## Si(001)–HfSiO₄ interface, O atom (bonded to 1 Si at 1.75 Å and 2 Hf at 2.09 to 2.17 Å; 1.9 Å from the defect's centre; 1.2 Å into the amorphous HfSiO4 from the interface) at an O vacancy (charge +2; 2.8 Å into the amorphous HfSiO4 from the interface) in a stack
PBEsol ΔSCF on HSE06 geometries results
remark: atoms' shifts narrowly missed their lab check; one small model of the interface; a final state kept from drawing electrons into an empty level
O 1s core-level shift (CLS) referenced to the same atom in the defect-free cell: 1.54 eV
O 1s core-level shift in the initial-state approximation, with respect to the same atom in the absence of the defect: 1.73 eV
O 1s ΔBE, final-state part (with defect minus without, same atom): -0.19 eV

## a-Ga-Zn-O (cation ratio Ga:Zn = 1:2), O atom (neighbours Zn at 1.90 Å (which has 4 O), Zn at 1.96 Å (4 O), Zn at 2.01 Å (3 O), Zn at 2.06 Å (5 O); 3.57 Å from the defect) at an O vacancy holding one H (charge -1; as H on metal; the missing O was bonded to 1 Ga and 3 Zn; nearest metals Zn at 1.8 Å, Zn at 1.9 Å, Zn at 1.9 Å, Ga at 2.3 Å and Zn at 3.2 Å)
HSE06 ΔSCF on r2SCAN geometries results
remark: not checked against measurements; a learned potential made the glass; metals trap two of the electrons, and in HSE06 such forms are almost never as stable as charge +1; without the cell's charged background, about 0.2 eV higher per unit of positive charge
O 1s BE shift vs. mean O BE of the defect-free film: -0.93 eV